First-principles data

Mo₃SeS₂Te₃, 2D sheet; MACE-MPA-0 (machine-learned potential); enthalpy of mixing from the two-dimensional end members MoSTe and MoSeTe of the same structure type 3.229 meV per atom
ordered MoSe₀.₇₅S₀.₂₅Te, 2D sheet; PET-OMAD-S (machine-learned potential) (remark: doubtful: the cell and its end members may not have kept one structure); enthalpy of mixing from the two-dimensional end members MoSTe and MoSeTe of the same structure type -1.349 meV per atom